Formula; Symmetry; System; Functional; Result
strontium indium bismuth arsenide (Sr2In2Bi2As); C2/m; -; vdW-DF2; density of states within about 0.4 eV of the Fermi level 0.343 states/eV per atom
TiV3N; P4/mmm; -; HSE; density of states within about 0.4 eV of the Fermi level 0.518 states/eV per atom
RuCo2Ni3Al6; Pmm2; -; TM; "density of states within about 0.4 eV of the Fermi level 0.381 states/eV per atom; spin polarisation near the Fermi level 10.24 %; largest spin moment on one atom 0.727 μB"
TaV2Ni6Zn3; Cmmm; -; GGA-PBEsol; "density of states within about 0.4 eV of the Fermi level 0.649 states/eV per atom; shear modulus (Hill average) 87.23 GPa; Young's modulus (Hill average) 227.9 GPa; highest zone-centre vibration of the computed cell 288.7 cm⁻¹; energy of mixing from VNi2Zn and TaNi2Zn in the P4/mmm structure -7.688 meV/atom; Poisson's ratio (Hill average) 0.306"
hafnium tantalum tungsten silicide (HfTa2WSi2); Fmm2; -; HSE; density of states within about 0.4 eV of the Fermi level 0.444 states/eV per atom
MoSi7C8; P3m1; -; r²SCAN; density of states within about 0.4 eV of the Fermi level 0.114 states/eV per atom
yttrium iridium rhodium germanide (Y2IrRh3Ge4); P-4m2; -; GGA-PBEsol; density of states within about 0.4 eV of the Fermi level 0.455 states/eV per atom
Ta2WTe4S2; Cm; -; rev-vdW-DF2; density of states within about 0.4 eV of the Fermi level 0.315 states/eV per atom
hafnium gallium silicide (Hf4GaSi); I422; -; HSE; "density of states within about 0.4 eV of the Fermi level 0.511 states/eV per atom; shear modulus (Hill average) 97.07 GPa; Young's modulus (Hill average) 235.1 GPa; elastic constant C11 247.0 GPa; elastic constant C12 82.51 GPa; elastic constant C13 72.56 GPa"
Pd9Au2Zn; P4/mmm; neutral Pd-on-Au antisite, 24-atom cell; OFR2; density of states within about 0.4 eV of the Fermi level 1.188 states/eV per atom
intermetallic Mg2Pd3Cu3; Pmmm; substitutional silver on the copper site (next to 4 Cu, 4 Mg and 4 Pd), substitution level 1/12; GGA-PBEsol; density of states within about 0.4 eV of the Fermi level 0.253 states/eV per atom
Nb4WCr3N4; Amm2; neutral Cr vacancy (14-fold site), 24-atom cell; LDA; density of states within about 0.4 eV of the Fermi level 0.479 states/eV per atom